vdW-DF-cx run on NbPtSe2Te2 (No. 164) finished: density of states within about 0.2 eV of the Fermi level = 0.450 states/eV per atom
r²SCAN run on intermetallic Ru3Ir4Co (No. 38), under uniaxial strain of +1.5% in the [100] direction finished: density of states within about 0.2 eV of the Fermi level = 1.056 states/eV per atom, energy relative to the unstrained cell = 4.123 meV/atom, uniaxial stress, positive in tension = 6.181 GPa
GGA-PBEsol run on BiTiF6 (bismuth titanium fluoride) (No. 148), under uniaxial strain of +1.5% in the [0001] direction finished: density of states within about 0.2 eV of the Fermi level = 0.854 states/eV per atom, spin polarisation near the Fermi level = 99.98 %, largest spin moment on one atom = 0.858 μB, energy relative to the unstrained cell = 0.611 meV/atom, uniaxial stress, positive in tension = 0.315 GPa
r²SCAN run on intermetallic Nb7Ru (No. 229), under uniaxial strain of +3% in the [001] direction finished: density of states within about 0.2 eV of the Fermi level = 1.049 states/eV per atom, energy relative to the unstrained cell = 9.158 meV/atom, uniaxial stress, positive in tension = 6.033 GPa
r²SCAN run on intermetallic MgSc2Fe (No. 123) finished: density of states within about 0.2 eV of the Fermi level = 0.328 states/eV per atom
rSCAN run on intermetallic AgNiIn2 (No. 156) finished: density of states within about 0.2 eV of the Fermi level = 0.489 states/eV per atom
SCAN run on In2GaPBi2 (I-4m2), +1.2% shear strain between [001] and [110] finished: density of states within about 0.2 eV of the Fermi level = 0.077 states/eV per atom
OFR2 run on intermetallic ZrPt3 (No. 221), lattice fixed to that of LaPt3 finished: density of states within about 0.2 eV of the Fermi level = 0.274 states/eV per atom, mean Fermi velocity = 2.688 10⁵ m/s
HSE run on intermetallic Ni7Sn (No. 187), lattice fixed to that of Ni7Ge (remark: doubtful: a control may not isolate what it is meant to, or may not be quite as described) finished: density of states within about 0.2 eV of the Fermi level = 0.267 states/eV per atom, spin polarisation near the Fermi level = -15.34 %, largest spin moment on one atom = 1.060 μB
OFR2 run on Ti3HfCN3 (No. 123) finished: density of states within about 0.2 eV of the Fermi level = 0.388 states/eV per atom
GGA-PBEsol run on Ag4TeS5 (I4/m) finished: density of states within about 0.2 eV of the Fermi level = 0.463 states/eV per atom
GGA-PBEsol run on Ta2Nb2SiC2 (No. 160), (0001)-plane biaxial strain: +2.4% finished: density of states within about 0.2 eV of the Fermi level = 0.518 states/eV per atom, mean in-plane stress, positive in tension = 6.494 GPa
HISS run on intermetallic Fe6PtPdNi2 (No. 99), (001)-plane biaxial strain: -3% (remark: doubtful: the run may have ended in a false, metastable or unconverged electronic or spin state) finished: density of states within about 0.2 eV of the Fermi level = 0.354 states/eV per atom, spin polarisation near the Fermi level = -43.37 %
r²SCAN run on NbMoS4, sheet, +4% biaxial strain in its plane finished: density of states within about 0.2 eV of the Fermi level = 0.382 states/eV per atom, energy relative to the unstrained cell = 45.25 meV/atom, mean in-plane stress, positive in tension = 5.567 N/m
r²SCAN+D3(BJ) run on W2TiS6 (tungsten titanium sulfide) (No. 187) finished: density of states within about 0.2 eV of the Fermi level = 0.177 states/eV per atom
HSE run on intermetallic SrAg3 (No. 194) (remark: doubtful) finished: density of states within about 0.2 eV of the Fermi level = 0.285 states/eV per atom